[WC] sudburyite (PdSb) in P63/mmc: calculated energy gap = 0.00 eV; vs lab value: band gap = 0 eV (B8_1, a metal, no gap)